Simulation summary

stannite Cu$_2$HgGeTe$_4$ (I$\bar{4}$2m, No. 121)
functional: HSEsol
formation energy: -0.2 eV per atom

PdRhO$_2$ (R$\bar{3}$m, No. 166)
functional: HSE06
formation energy: -0.8 eV per atom

Na$_5$NbO$_5$ (C2/c, No. 15)
functional: r²SCAN
formation energy: -2.1 eV per atom

La$_3$Au$_8$Al$_3$ (Immm, No. 71)
functional: r²SCAN
formation energy: -0.7 eV per atom

Y$_2$CuGe$_3$ (P6/mmm, No. 191)
functional: r2SCAN+rVV10
formation energy: -0.7 eV per atom

TiVMoSe$_4$ (Cm, No. 8)
functional: r²SCAN
formation energy: -1.0 eV per atom

BN (Fmm2, No. 42)
functional: r2SCAN+rVV10
formation energy: -1.4 eV per atom
observed: BN (phase not stated): formation enthalpy -254 kJ/mol, or -1.3161 eV/atom (298 K)

YCu$_4$Si$_2$ (Cmmm, No. 65)
functional: r²SCAN
formation energy: -0.4 eV per atom

BaY$_2$O$_2$ (I4/mmm, No. 139)
functional: r2SCAN+rVV10
formation energy: -2.5 eV per atom

Na$_3$SiTe$_3$ (P2$_1$/c, No. 14)
functional: r²SCAN
formation energy: -0.8 eV per atom

LiHgVO$_4$ (Cmcm, No. 63)
functional: r2SCAN+rVV10
formation energy: -1.9 eV per atom

ordered GaSb$_{0.25}$P$_{0.75}$ (Amm2, No. 38)
functional: r2SCAN+rVV10
formation energy: -0.4 eV per atom

CaSnF$_4$ (P4/mmm, No. 123)
functional: HSE06
formation energy: -3.1 eV per atom

LaSbTe (P4/nmm, No. 129)
functional: LDA
formation energy: -1.3 eV per atom

ullmannite-type IrSbSe
functional: r2SCAN+rVV10
formation energy: -0.6 eV per atom

La$_2$InTe (Cmcm, No. 63)
functional: r²SCAN
formation energy: -1.3 eV per atom

Bi$_{12}$SbO$_{20}$ (I23, No. 197)
functional: r²SCAN
formation energy: -1.3 eV per atom

PdAu$_2$Ga$_3$ (P$\bar{3}$m1, No. 164)
functional: r²SCAN
formation energy: -0.2 eV per atom

Ag$_2$CuAsS$_4$ (Pc, No. 7)
functional: r2SCAN+rVV10
formation energy: -0.2 eV per atom

Sc$_4$NiRh (I422, No. 97)
functional: r²SCAN
formation energy: -0.5 eV per atom

alpha-Ti$_3$AlC$_2$
functional: r2SCAN+rVV10
formation energy: -0.9 eV per atom

Ba8Zr3Sb4O24 (I4/mmm)
functional: r²SCAN
formation energy: -2.9 eV per atom

TiNb$_5$C$_5$ (Cm, No. 8)
functional: r²SCAN
formation energy: -0.8 eV per atom

HfTi$_2$N (C2/m, No. 12)
functional: r²SCAN
formation energy: -1.0 eV per atom